Task: estimate the r2SCAN+rVV10 result for the band of the symmetric C-H stretch of CH3 bonded to Si (3 modes per cell) at the reacting site after the step O-H* + SiMe3(NMe2) → O-SiMe3* + HNMe2 on α-quartz SiO₂(10-10) covered with vicinal silanols at a density of 7.6 nm⁻² (simulation cell of 1.3 nm²) (remark: not checked against measurements; the product may have lower forms).
Answer: IR intensity per cell from the dynamic dipole normal to the surface 8.7 km/mol